First-principles data

Within HSE06, Sb2InSn in P4/mmm (-2% biaxial strain in the (001) plane) (remark: doubtful) is found to have an energy relative to the unstrained cell of 12.32 meV/atom.
Ge4SSeSn4Te6 in P-1 (+2.4% biaxial strain in the (001) plane, other dimensions held) was studied in PBEsol, where its energy relative to the unstrained cell equals 12.48 meV/atom and its mean in-plane stress, positive in tension equals 2.982 GPa.
AlGa4NP4 in R3m (-1.5% biaxial strain in the (0001) plane) was studied in PET-OMat-S (machine-learned potential), where its energy relative to the unstrained cell equals 5.104 meV/atom and its mean in-plane stress, positive in tension equals -2.985 GPa.
rhombohedral LaYScAlO$_6$ in R3 (uniaxial strain ε = -1% along [11-20]) was studied in PBEsol, where its energy relative to the unstrained cell equals 0.916 meV/atom and its uniaxial stress, positive in tension equals -2.241 GPa.
Within MACE-MPA-0 (machine-learned potential), tetragonal perovskite strontium stannate (uniaxial strain ε = -2.4% along [110]) is found to have an energy relative to the unstrained cell of 5.182 meV/atom and a uniaxial stress, positive in tension of -5.137 GPa.
Within rev-vdW-DF2, trigonal Hf$_4$SnS$_3$Se$_7$ in P3m1 (uniaxial strain ε = -1.6% along [1-100]) is found to have an energy relative to the unstrained cell of 2.326 meV/atom and a uniaxial stress, positive in tension of -1.848 GPa.
orthorhombic Nb$_{15}$V in Cmmm (strained +6.75% in shear between [001] and [100]) was studied in PBEsol (remark: doubtful), where its energy relative to the unstrained cell equals 5.678 meV/atom.
Within MACE-MPA-0 (machine-learned potential), cubic Mg$_2$Y$_6$N in Fm-3m (under biaxial strain of -2.4% in the (001) plane) is found to have an energy relative to the unstrained cell of 6.016 meV/atom and a mean in-plane stress, positive in tension of -1.591 GPa.
Within PET-MAD-S 1.6 (machine-learned potential), orthorhombic Cu$_2$CoS$_3$ in Pmmn (uniaxial strain ε = +1% along [001]) is found to have an energy relative to the unstrained cell of 0.109 meV/atom and a uniaxial stress, positive in tension of 0.267 GPa.
Hg4SSeTe6Zn4 in P1 (+3.6% biaxial strain in the (001) plane) was studied in PBEsol, where its energy relative to the unstrained cell equals 17.86 meV/atom and its mean in-plane stress, positive in tension equals 2.707 GPa.
rhombohedral potassium niobate in R3m (under biaxial strain of +1% in the (10-10) plane) was studied in PBEsol, where its energy relative to the unstrained cell equals 1.365 meV/atom and its mean in-plane stress, positive in tension equals 1.925 GPa.
Within PET-MAD-S 1.6+D3(BJ) (machine-learned potential), monoclinic Bi$_2$Sb$_2$SeTe$_5$ in Cm (strained +4.5% in shear between [100] and [010]) is found to have an energy relative to the unstrained cell of 4.557 meV/atom and a shear stress of 0.985 GPa.
Within MACE-MPA-0 (machine-learned potential), orthorhombic CoNiSi$_4$ in Pmmn (under biaxial strain of -1.5% in the (100) plane) is found to have an energy relative to the unstrained cell of 6.074 meV/atom and a mean in-plane stress, positive in tension of -5.076 GPa.
Within MACE-MPA-0 (machine-learned potential), Sr3In2O6 in I4/mmm (-1.5% biaxial strain in the (001) plane) is found to have an energy relative to the unstrained cell of 4.854 meV/atom and a mean in-plane stress, positive in tension of -3.241 GPa.
Within PET-OMat-S (machine-learned potential), Re3Ir in Pm-3m (+2% biaxial strain in the (001) plane) is found to have an energy relative to the unstrained cell of 16.86 meV/atom and a mean in-plane stress, positive in tension of 9.127 GPa.
Within PBEsol+D3(BJ), trigonal Ga$_8$Se$_5$S$_3$ in P3m1 (under biaxial strain of +2% in the (0001) plane) is found to have an energy relative to the unstrained cell of 6.381 meV/atom and a mean in-plane stress, positive in tension of 2.368 GPa.